DFT results

a collision-limit estimate on ωB97M(2)//PBE0-D3(BJ) run on gas-phase reaction SiF3(OSiH3) → SiF2(OSiH3) + F (remark: not checked against measurements) finished: log10 of an upper bound on the high-pressure rate constant in s⁻¹ (200 °C) = -57.3, log10 of an upper bound on the high-pressure rate constant in s⁻¹ (300 °C) = -44.3, log10 of an upper bound on the high-pressure rate constant in s⁻¹ (400 °C) = -35.1